Calculated properties

compound  case  theory  remark  result
free-standing Hf0.5Zr0.5O2 slab (parent phase: tetragonal P42/nmc, orientation: (101), cation layers: 3)  cations ordered in alternating Hf and Zr planes, 4 H2O added to each face of the 45 Å² surface cell, Miller indices for a 3.6 × 3.6 × 5.2 Å cell  r2SCAN+rVV10  this method missed its lab check; it may have no barrier to the lower form; only metastable  specific surface energy (mean of both faces, relative to the crystal and free H2O at 0 K) -0.30 J/m^2; adsorption energy per H2O relative to the bare film (negative if favorable) -1.263 eV
free-standing HfO2 slab (parent phase: tetragonal P42/nmc, orientation: (100), cation layers: 8)  indices referred to a 3.6 × 3.6 × 5.2 Å cell, 1 O adsorbed as peroxide per 37 Å² surface cell on each side  PBEsol on r2SCAN+rVV10 geometries  not checked against measurements; it may have no barrier to the lower form; only metastable  specific surface energy (mean of both faces, relative to the crystal and free O2 at 0 K) 1.55 J/m^2; formation energy relative to monoclinic P21/c bulk and gas-phase O2 at 0 K 579.2 meV per cation; magnitude of the vacuum-level step across the film 0.00 eV
free-standing ZrO2 slab (parent phase: tetragonal P42/nmc, orientation: (110), cation layers: 6)  indices based on a 3.6 × 3.6 × 5.2 Å unit cell, 1×2 supercell, no adsorbates, symmetry imposed  r2SCAN on r2SCAN+rVV10 geometries  not checked against measurements; keeps its phase only while its symmetry is held  specific surface energy (mean of both faces) 1.79 J/m^2; relative energy ΔE referenced to monoclinic P21/c bulk 573.4 meV per cation; magnitude of the vacuum-level step across the film 0.00 eV